r2SCAN predicts that the (110) surface of ZnIr2Hf (space group Fm-3m) (slab thickness = 11.0 Å) has a γ_surf of 2.3 J/m2.

HSE06 gives a (010) slab of BiSb3Te6 (~8 Å thick, indexed on the ordered crystal's axes) (remark: doubtful) a theoretical minimum direct energy gap of 1.154 eV.